Calculated properties

Calculations on gaseous W(OMe)2⁻ (quartet, anion of: dimethoxotungsten) with PBE0-D3(BJ)//ωB97X-D3(BJ) (remark: the ion is at best metastable) yield an E_elec(S = 1/2) − E_elec(S = 3/2) of 0.23 eV.

With HSE, we obtain for H_i point defect near the interface of a-ZrO2 on a-Al2O3 (2.7 Å into the amorphous Al2O3 from interface 1, bonded to 1 O at charge +1, bonded to 1 Al at charge -1) (remark: one site in one model; a metastable level; this method missed its lab check) a (0/-1) charge transition level above the a-ZrO2 VBM of 2.38 eV, an energy from the 0/-1 transition level up to the amorphous ZrO2 CBM of 2.69 eV, a (0/-1) charge transition level above the a-Al2O3 VBM of 2.33 eV and an energy from the 0/-1 transition level up to the amorphous Al2O3 CBM of 3.10 eV.

Calculations on the reaction (CH3)2NNH2* → N(CH3)2* + NH2* on Ir(111) with harmonic transition-state theory on optB88-vdW//rev-vdW-DF2 (remark: the same calculation in rev-vdW-DF2 missed its lab check on barriers) yield a log10 of the forward rate coefficient in s⁻¹ at 200 °C of 11.9, a log10 of the forward rate coefficient in s⁻¹ at 300 °C of 12.1, a log10 of the forward rate coefficient in s⁻¹ at 400 °C of 12.2, a log10 of the site-normalized backward rate constant in s⁻¹ at unit coverages, 300 °C of 3.8 and a log10 of the reaction probability per incident gas molecule at 300 °C of 0.0.

Calculations on the SiClI2* → SiClI* + I* step on the Si-terminated PtSi(011) slab (axes b < a < c) with harmonic transition-state theory on r²SCAN+rVV10//rev-vdW-DF2 (remark: the same calculation in rev-vdW-DF2 missed its lab check on barriers; a bond is so stretched that an adsorbate may be little more than its pieces; further bonds break past the saddle) yield a log10 of the forward rate coefficient in s⁻¹ at 200 °C of 12.0, a log10 of the forward rate coefficient in s⁻¹ at 300 °C of 12.1 and a log10 of the forward rate coefficient in s⁻¹ at 400 °C of 12.2.

Calculations on Ni randomly substituted for Al in Ni2Al3 (P-3m1) (6.0 per 100 lattice sites, or 10% of the Al sites) with GGA-PBEsol yield a typical d_NN(Ni–Ni) of 2.52 Å, a typical interatomic distance from nickel to the closest aluminum atom of 2.39 Å and a typical d_NN(Al–Al) of 2.72 Å.

Calculations on gaseous TaFCl4⁺ (doublet, cation of: tetrachlorofluorotantalum) with ωB97X-D3(BJ) yield a net atomic charge of tantalum in the Hirshfeld scheme of 0.78 e, a net atomic charge of fluorine in the Hirshfeld scheme of -0.14 e, a Hirshfeld q_min(Cl) of 0.06 e, a most positive chlorine Hirshfeld atomic charge of 0.13 e, a Hirshfeld spin on Ta of 0.01 and a Hirshfeld spin on F of 0.00.

Calculations on CHCHCH/RhAl(110) with mixed Al/Rh termination with r²SCAN+rVV10//rev-vdW-DF2 (remark: the same calculation in rev-vdW-DF2 missed its lab check) yield a ΔE_f [CH4(g)/H2(g) reference] of 4.05 eV.

Calculations on the reaction Si3H8(g) → Si2H5* + SiH3* (dissociative adsorption) at the two atoms of one dimer (bare Ge and bare Ge) on otherwise H-covered Si(001) with a (2×1) reconstruction (2.36 nm² cell) with HSE06-D3(BJ)//r²SCAN+rVV10 (remark: r2SCAN+rVV10 missed its lab check on barriers) yield a surface reaction barrier from the adsorbed reactant, E_act of 0.29 eV, a relative energy of the transition state (zero = separated reactants) of -0.49 eV, a reverse barrier of 2.08 eV and an effective energy barrier (largest climb from any state to any later state on the path) of 0.29 eV.